Simulation summary

DFT (LDA) gives LiInS2 (space group I41/amd) (remark: doubtful) a direction-averaged hole mass mh (harmonic mean) of 0.651 m_0.

AM05 predicts that Sr3CaO4 (space group Cmmm) has a direction-averaged hole mass mh (harmonic mean) of 0.832 m_0.

DFT (r2SCAN) gives CsRbTl2Hg2S4 (space group P2) (remark: doubtful) a direction-averaged hole mass mh (harmonic mean) of 0.944 m_0.

DFT (r2SCAN) predicts that MgCdHg2Se4 (space group P3m1) has a direction-averaged hole mass mh (harmonic mean) of 0.117 m_0.

r2SCAN+rVV10 predicts that Cu2CdSiS4 (space group Pc) has a direction-averaged hole mass mh (harmonic mean) of 0.708 m_0.

DFT (r2SCAN) gives Tl2SeI4 (space group I4/mmm) a direction-averaged hole mass mh (harmonic mean) of 0.854 m_0.

DFT (PBEsol) gives SrCa5Ga4As8 (space group C2) a direction-averaged hole mass mh (harmonic mean) of 0.185 m_0, a Voigt–Reuss–Hill shear modulus of 27.79 GPa, an aggregate Young's modulus Y (VRH) of 70.35 GPa, a Γ-point frequency of the computational cell's topmost phonon branch of 254.5 cm-1, a mixing energy relative to Ca3Ga2As4 and Sr3Ga2As4 in the C2/c structure of 13.29 meV atom⁻¹ and a Poisson's ratio (Hill) of 0.266.

r2SCAN+rVV10 gives Pd3ZnO6 (space group Cmmm) (remark: doubtful: the gap is so narrow that the bands may be inverted) a direction-averaged hole mass mh (harmonic mean) of 1.237 m_0.

DFT (LDA) predicts that Ba2SrH3O3Br3 (space group R3) has a direction-averaged hole mass mh (harmonic mean) of 1.212 m_0 and a mixing energy relative to SrHOBr and BaHOBr in the P3m1 structure of -1.986 meV atom⁻¹.

DFT (r2SCAN) gives AgAlSiSe4 (space group I-4) a direction-averaged hole mass mh (harmonic mean) of 0.922 m_0.

DFT (PBEsol) gives LiCuGa2O4 (space group P-6m2) (remark: doubtful) a direction-averaged hole mass mh (harmonic mean) of 6.107 m_0.

DFT (r2SCAN) gives SrSnPbTe3 (space group Imm2) a direction-averaged hole mass mh (harmonic mean) of 0.213 m_0.